First-principles data

Ti$_2$SiC (R3m); HSE06 hybrid DFT; calculated energy band gap: 0.00 eV
PtGe$_2$ (platinum digermanide) (Fm$\bar{3}$m), on the lattice of PtSn2; r2SCAN meta-GGA; calculated energy band gap: 0.00 eV; vs measured: unstrained PtGe2 (Pnnm): band gap = 0 eV (metallic, no gap)